Compound, Case, Theory, Result
S + W system (two neutral atoms in free space), lowest electronic state identified, scalar-relativistic r2SCAN, highest occupied one-electron energy level at an internuclear separation of 0.25 Å -4.57 eV; highest occupied one-electron energy level at an internuclear separation of 0.3 Å -3.40 eV; highest occupied one-electron energy level at an internuclear separation of 0.35 Å -3.96 eV; highest occupied one-electron energy level at an internuclear separation of 0.4 Å -3.46 eV; highest occupied one-electron energy level at an internuclear separation of 0.45 Å -4.40 eV; highest occupied one-electron energy level at an internuclear separation of 0.5 Å -4.33 eV
an isolated pair of neutral Li and Ag atoms, lowest electronic state found, scalar-relativistic r2SCAN, highest occupied one-electron energy level at an internuclear separation of 0.8 Å -3.55 eV; highest occupied one-electron energy level at an internuclear separation of 0.9 Å -3.56 eV; highest occupied one-electron energy level at an internuclear separation of 1 Å -3.84 eV; highest occupied one-electron energy level at an internuclear separation of 1.1 Å -4.16 eV; highest occupied one-electron energy level at an internuclear separation of 1.2 Å -4.38 eV; highest occupied one-electron energy level at an internuclear separation of 1.3 Å -4.51 eV